First-principles data

ScCuSi(10-10) surface (No. 189), 5.5 Å thick film by PW91 → D(E) averaged from about 0.2 eV below to about 0.2 eV above EF 0.464 states/eV per atom
Ag3In(10-10) surface (No. 164), 10.4 Å thick film by PBEsol → surface energy 0.59 J m⁻²